Calculated properties

Crystal  Case  Functional  Remark  Result
a-ZrO2  reaction Zr-O + H2 → Zr-H + H-O of one molecule with one Zr-O bond, single 2.07 Å bond screened for a low-energy TS, first shell of attacked Zr: 6 O, of leaving O: 3 Zr at 126° and 129° to the bond, molecule at the site but not yet reacted  r2SCAN+rVV10  a learned potential made the glass; other bonds change too  Bader charge of the attacked Zr 2.68 e; Bader charge of the leaving O -1.30 e; Bader charge of the molecule's attacking H -0.05 e; Bader charge of the transferred H 0.03 e
a-ZrSiO4  reaction Zr-O + H2O → Zr-OH + H-O of one molecule with one Zr-O bond, at one 1.99 Å bond picked as typical, with the attacked Zr bonded to 8 O, and the leaving O to 1 Si and 1 Zr at an angle of 160° to the bond, with the molecule beside it, before it reacts  r2SCAN+rVV10  a learned potential made the glass; other bonds change too  Bader charge of the attacked Zr 2.70 e; Bader charge of the leaving O -1.49 e; Bader charge of the molecule's O -1.36 e; Bader charge of the transferred H 0.68 e